Computed values

Formula & Symmetry & System & Functional & Remark & Result & expt. \\
\hline
Hf$_{3}$Si$_{2}$ & P4/mbm & - & DFT-PBEsol & - & incompressibility 151 GPa & - \\
Er$_{3}$PdSn$_{3}$(001) & C2/m & - & DFT-r2SCAN & - & surface energy γ 1.06 J/m2 & - \\
Ca$_{3}$MgO$_{4}$ & Cmmm & interstitial Te atom & the study of a defect (r2SCAN, against HSE06's band edges) & - & defect formation energy at mid-gap under the most favorable growth conditions 5.80 eV; formation energy of the interstitial with the Fermi level at midgap, referenced to the pure element 5.80 eV & - \\
Mg$_{2}$Pt$_{5}$Ge & Pbam & - & DFT-r2SCAN & - & shear modulus 77 GPa; E 204 GPa & - \\
SrCoO$_{3}$ & Cmcm & - & DFT-r2SCAN & - & ΔE$_{f}$ -1.86 eV atom⁻¹ & - \\
ferroelectric LiTaO3 & R3c & - & r2SCAN+rVV10 & - & computed smallest direct band-gap energy E$_{g}$,dir 4.41 eV & smallest direct gap 4.9 eV (298 K) \\
NaSc3Se4 & P6_3/mmc & - & r2SCAN+rVV10 & - & mass per unit volume 4.58 g/cc; E$_{hull}$ (compound itself excluded from the hull) 25 meV/atom; cohesive energy 4.90 eV atom⁻¹; total density of states (TDOS) at E$_{F}$ 0.45 per eV per atom & - \\
TiSn$_{9}$O$_{20}$ & C2/m & - & the study of doping limits (r2SCAN, against HSE06's band edges) & - & n-type dopability limit below the conduction-band minimum (CBM) -1.59 eV; lowest Fermi level attainable by p-type doping, referenced to the VBM 0.89 eV; lower of the n-type and p-type doping limits -1.59 eV & - \\
ZnZr$_{6}$N$_{4}$ & Cmcm & - & revTPSS & - & ΔE$_{f}$ -1.46 eV atom⁻¹ & - \\
Pt$_{3}$SnBi$_{2}$ & Cmcm & - & DFT-r2SCAN & - & shear modulus 34 GPa; E 94 GPa & - \\
Hf$_{10}$Ga$_{3}$Sb$_{3}$ & Fmm2 & - & DFT-r2SCAN & - & incompressibility 129 GPa & - \\
RhSbAs & P2$_{1}$/c & pair: As Sb & PET-MAD scaled to r2SCAN, in a cluster expansion on structures that the potential relaxed and DFT didn't & or higher & temperature of complete disorder from a cluster expansion fitted to a machine-learned potential and scaled to DFT 4000 K & - \\
Sr$_{2}$Pd$_{6}$As(001) & C2/m & - & RPA, on RPBE's structures & - & RPA adsorption energy of H -0.66 eV; RPA adsorption energy of CO -1.54 eV; E$_{ads}$(H) − E$_{ads}$(CO) (RPA) 0.88 eV & - \\
Ti$_{4}$TaAl$_{3}$(321) & I4/mcm & - & DFT-r2SCAN & - & workfunction 4.12 eV & - \\
Ca11Al14O32 & C2 & - & DFT-r2SCAN & - & computed smallest direct band-gap energy E$_{g}$,dir 3.83 eV & - \\
Ti$_{3}$SiO & Cmcm & - & DFT-r2SCAN & - & shear modulus 101 GPa; E 256 GPa & - \\